First-principles data

Phenylphosphonic acid adsorbed on bare Mo(110) (1.12 nm² cell, gas at 10 Pa) was studied in transition-state theory on optB88-vdW//r²SCAN+rVV10 (remark: not checked against measurements), where its log10 of the equilibrium fractional coverage by the intact molecule, ignoring reactions (250 °C) equals 0.0.
Within HSE06, Ti replacing Hf (Ti_Hf) in o-HfO2 in #29 (most favourable atomic arrangement for each defect charge) (remark: not checked against measurements) is found to have a transition level above valence band (0/-1) of 3.71 eV, a pressure coefficient of the transition level's height above the valence band (0/-1) of 16 meV/GPa and a pressure coefficient of the transition level's depth below the conduction band (0/-1) of -7 meV/GPa.
Within r²SCAN+rVV10, selenium-substituted ZnO in the wurtzite structure at an anion-site concentration of 8.33% (Zn48O44Se4 periodic cell, no epitaxial constraint, relaxed lattice) is found to have a mean Born effective charge of Zn (perpendicular to c) of 2.10 e, a mean Born effective charge of Zn (along c) of 2.20 e, a mean Born effective charge of O (perpendicular to c) of -2.17 e, a mean Born effective charge of O (along c) of -2.23 e, a mean Born effective charge of Se (perpendicular to c) of -1.34 e and a mean Born effective charge of Se (along c) of -1.87 e.
CH3C(CH3)NCHC adsorbed on the Si-terminated NiSi2(111) surface was studied in RPBE//rev-vdW-DF2 (remark: the same calculation in rev-vdW-DF2 missed its lab check), where its formation energy (against CH4(g), NH3(g) and H2(g)) equals 7.46 eV.
a single Cu adatom on Ta(110) under 3% of biaxial tension was studied in r²SCAN+rVV10, where its distance to the nearest Ta atom (at the easiest hop's saddle) equals 2.51 Å, its height above the clean surface's outermost atom (at the easiest hop's saddle) equals 1.96 Å, its Bader charge (at the easiest hop's saddle) equals -0.45 e and its magnitude of its Hirshfeld spin moment (at the easiest hop's saddle) equals 0.00 μB.
A Ga atom (bonded to 4 O; to 5 O without the defect; 2.01 Å from the defect) at an O vacancy (charge +2; the missing O was bonded to 1 In and 2 Ga; nearest metals Ga at 2.0 Å, In at 2.1 Å, Ga at 2.3 Å, Zn at 2.7 Å and In at 3.4 Å) in amorphous InGaZnO_x (In/Ga/Zn molar ratio 3/1/1) was studied in HSE06 on r²SCAN geometries (remark: such values missed their lab check; a learned potential made the glass), where its quadrupole coupling C_Q of ⁷¹Ga equals 28.5 MHz.
The reaction O-H* + MoF6 → O-MoF5* + HF on TiN(111) + 1 ML O (next-layer N sites) + 1/3 ML H (on O) (A = 0.93 nm², P = 10 Pa) was studied in transition-state theory on rev-vdW-DF2//r²SCAN+rVV10 (remark: this method missed its lab check on sticking probabilities), where its log10 of the reverse rate constant in s⁻¹ (250 °C) equals 9.5 and its log10 of the reaction probability per collision (250 °C) equals -0.7.
Within ωB97X-D3(BJ), gaseous Te(OH)2⁺ (doublet, cation of: dihydroxotellurium) is found to have a zero-point energy of 0.707 eV, a lowest harmonic wavenumber of 133 cm-1 and a highest harmonic wavenumber of 3784 cm-1.
lone palladium atom on a free-standing one-layer 1T-PtS2 membrane with one missing S atom in the top face was studied in r²SCAN+rVV10 (remark: not checked against measurements), where its barrier to pass through the sheet from where it lands (from above) equals 3.77 eV and its barrier to pass through the sheet from where it lands (from below) equals 2.08 eV.
A Ti interstitial (Ti_i) in cadmoselite (CdSe) was studied in r²SCAN+rVV10 with HSE06 band edges (remark: a lower state may be missing; a further charge may be stable), where its highest stable charge equals 3 e and its lowest stable charge equals 1 e.
tetragonal (P42/nmc) Hf0.5Zr0.5O2 with Ga on 6.25% of the cation sites and Ta on 6.25% of the cation sites (stress-free, one quasi-random Hf14Zr14Ga2Ta2O64 cell) was studied in HSE06 (remark: the same calculation in r2SCAN+rVV10 missed its lab check; the tetragonal cell is distorted, and is tetragonal only on average; the cell is held, and may deform if free; functionals disagree widely), where its mean static permittivity (at fixed strain) equals 24.1, its lowest principal static permittivity (at fixed strain) equals 16.5, its middle principal static permittivity (at fixed strain) equals 27.1 and its highest principal static permittivity (at fixed strain) equals 28.6.
Within r²SCAN ΔSCF on r²SCAN+rVV10 geometries, a Br atom (in Br3Si; bonded to Si) of reacted SiBr4 (split into Br3Si (on Cu) and Br (on Cu)) on bare Cu(111) (coverage 1.14 per nm²) (remark: not checked against measurements; other products may be lower) is found to have a core-level Br 3d5/2 binding-energy shift (relative to Br bonded to Si in gaseous SiBr4, after adding the adsorbate-free surface's work function) of -2.55 eV, an initial-state part of the Br 3d5/2 shift (relative to Br bonded to Si in gaseous SiBr4, after adding the adsorbate-free surface's work function) of -0.27 eV and a final-state (screening) part of the Br 3d5/2 shift (relative to Br bonded to Si in gaseous SiBr4, after adding the adsorbate-free surface's work function) of -2.28 eV.
Within optB88-vdW//rev-vdW-DF2, the surface step Al(C2H5)3Br* + TiBr3* → Al(C2H5)2Br* + Ti(C2H5)Br3* on the aluminum-terminated (110) face of Al3Ti (remark: the same calculation in rev-vdW-DF2 missed its lab check; the program warned about an electronic state; the barrier may be too low, as DFT didn't follow the whole path; a reactant or product has no intact minimum) is found to have an activation barrier from the separately adsorbed reactants of 0.38 eV.
HfCl4 adsorbed on a full inhibitor layer of butyl(dimethylamino)dimethylsilane (bound by SiMe2(nBu)(NMe2) + H* → SiC6H15* + C2H7N; 2.1 per nm²), less one molecule per cell, on amorphous SiO2 film surface with an areal OH density of 4.1/nm² (1.45 nm² surface unit cell) was studied in r²SCAN+rVV10 (remark: one patch of a glass that a learned potential made; the slab has a lower form), where its shortest distance from the molecule's Cl to the surface's H equals 2.50 Å, its shortest distance from the molecule's Hf to the surface's O equals 2.36 Å, its height of the precursor's Hf above the undisturbed layer's top heavy atom equals -2.7 Å and its net Bader charge of the adsorbed molecule equals -0.02 e.
gaseous Ru(cod)(CO)2 (name: dicarbonyl(1,5-cyclooctadiene)ruthenium) was studied in binary-encounter-Bethe (BEB) theory on Hartree-Fock orbitals with an ωB97M-V threshold (remark: not checked against measurements; Hartree-Fock's electronic state may differ from DFT's), where its total electron-impact ionization cross section at 50 eV equals 27.4 Å², its total electron-impact ionization cross section at 70 eV equals 29.4 Å², its total electron-impact ionization cross section at 100 eV equals 29.1 Å², its total electron-impact ionization cross section at 200 eV equals 23.7 Å², its total electron-impact ionization cross section at 500 eV equals 14.2 Å² and its total electron-impact ionization cross section at 1000 eV equals 8.66 Å².
Within r2SCAN, an O atom (bonded to 1 Ga and 3 Zn; 3.14 Å from the defect) at an O vacancy holding one H (charge +1; as H on metal; the missing O was bonded to 1 In, 1 Ga and 1 Zn; nearest metals Zn at 1.9 Å, In at 2.1 Å, Ga at 2.7 Å, Zn at 3.4 Å and Zn at 3.4 Å) in a-InGaZnO4 (low density, 5.53 g/cc) (remark: not checked against measurements; a learned potential made the glass; includes a lasting rearrangement of the glass; without the cell's charged background, about 0.2 eV higher per unit of positive charge; with the core hole its sign may differ) is found to have an initial-state O 1s binding-energy shift (relative to its element's mean in the defect-free film) of 0.85 eV and an initial-state O 1s binding-energy shift (relative to the same atom without the defect) of 0.28 eV.